DFT results

compound	space group	case	theory	result
rhombohedral Co8CuZr3	R3m	-	r²SCAN	second-order elastic constant C11 220 GPa; second-order elastic constant C12 142 GPa; second-order elastic constant C13 123 GPa; second-order elastic constant C33 255 GPa; second-order elastic constant C44 29.4 GPa; second-order elastic constant C14 -4.2 GPa
Tl(HF)2(AsF6)	C2/m	-	r²SCAN	mh* (2° from c) 1.5 m₀; hole effective mass along b 2.8 m₀; hole effective mass at 2° from the normal to the bc plane 12 m₀
orthorhombic Gd3Os	Pnma	155Gd Mössbauer spectroscopy	r²SCAN	average Mössbauer isomer shift (IS) referenced to a source in a matrix of SmPd3 0.04 mm/s
trigonal Br6RbThTl	P-31c	-	r2SCAN+rVV10	splitting of the top two valence bands 0.29 eV